First-principles data

GW (G0W0@PBE) gives orthorhombic silicon disulfide (-1.2% biaxial strain parallel to (100)) a computed bandgap energy of 4.30 eV. r²SCAN predicts that scheelite-type hafnium silicate has a computed bandgap energy of 5.51 eV. In experiments on HfSiO4 (amorphous), the band gap is 6.0 eV. LAK gives W2Si3 (I4/mmm) a computed bandgap energy of 0.00 eV. HSE gives zinc-blende cadmium sulfide (F-43m) (at 4 gigapascals) a computed bandgap energy of 2.01 eV. In the lab, CdS (cubic, F-43m) at ambient pressure shows a band gap of 2.5 eV (direct). optB88-vdW predicts that rock-salt strontium sulfide has a computed bandgap energy of 2.46 eV. Measurements on it find a band gap of 4.3 eV (face-centred cubic). GW (G0W0@PBE) gives alpha-cesium chloride (Pm-3m) a computed bandgap energy of 7.87 eV. When CsCl (Pm-3m) is measured, the band gap is 8.3 eV (CsCl type, mostly low-temperature values). GGA-PBEsol predicts that TiVSi2 (P4/mmm) has a computed bandgap energy of 0.00 eV. GGA-PBE gives sodium bifluoride (I4/mcm) a computed bandgap energy of 6.75 eV.